{"compound": "RaPtO2", "space_group": "Cmcm", "method": "HSE06", "calculated Eg^dir [eV]": 3.29}
{"compound": "Mg2Ti2C", "space_group": "R-3m", "method": "phonons alone in PBEsol, at 300 K", "electron mean free path at 300 K [nm]": 8.5}
{"compound": "RbAlF4", "space_group": "P4/mmm", "method": "r²SCAN", "high-frequency dielectric constant": 2.01}
{"compound": "Rb3GeF7", "space_group": "P4/mbm", "method": "r²SCAN", "enthalpy of formation [eV atom⁻¹]": -3.0}
{"compound": "KSc(SO4)2", "space_group": "P-3", "method": "r²SCAN+rVV10", "static dielectric constant": 7}
{"compound": "WMnP2", "space_group": "P-3m1", "method": "r²SCAN", "mean atomic volume [Å³/atom]": 14}
{"compound": "CsRbYF5", "space_group": "C222_1", "method": "TASK", "calculated TASK lowest direct band gap minus fundamental band gap [eV]": 0.02}
{"compound": "TlCu2Se2", "space_group": "I4/mmm", "method": "r²SCAN", "λep⟨(ħω)²⟩ with the r²SCAN functional [meV²]": 49, "logarithmic moment ω_log of the Eliashberg spectral function at the r2SCAN level [meV]": 9.1}
{"compound": "pyrite-type NiP2", "system": "temperature: 300", "method": "scattering in proportion to the density of states in r²SCAN with spin-orbit coupling", "Seebeck coefficient S at 300 K and zero doping for a scattering rate proportional to the density of states [μV K⁻¹]": 99}
{"compound": "KPd3B", "space_group": "P6/mmm", "method": "r²SCAN", "magnetization M [μ_B/atom]": 0.0}
{"compound": "LiGa2SbO6", "space_group": "Pmn21", "method": "r²SCAN", "mh* along the heaviest direction [m_0]": 11.71, "energy separation to the next band at the valence band maximum [eV]": 0.24, "smallest vertical gap to the next band up among states near the conduction band edge [eV]": 2.43, "minimum energy spacing between the highest and second-highest valence bands near the band edge [eV]": 0.08, "energy separation between the CBM and the opposite-spin conduction band edge [eV]": 0.00, "splitting between the spin-up and spin-down valence band maxima [eV]": 0.00}
{"compound": "CsNaCdO2", "space_group": "I-4m2", "method": "r²SCAN", "enthalpy of formation [eV atom⁻¹]": -1.3}
{"compound": "Cs4MgI3Br3", "space_group": "R3c", "method": "r²SCAN", "mean atomic volume [Å³/atom]": 46}
{"compound": "La7Th8Al5", "space_group": "P4/m", "method": "r²SCAN", "mean atomic volume [Å³/atom]": 30}
{"compound": "Rb2ScNpO6", "space_group": "Fm-3m", "method": "r²SCAN", "remark": "without LO-TO splitting", "highest Γ-point phonon frequency [cm-1]": 758}
{"compound": "SrZn2As2", "space_group": "P-3m1", "method": "HSE06", "calculated bandgap [eV]": 1.1}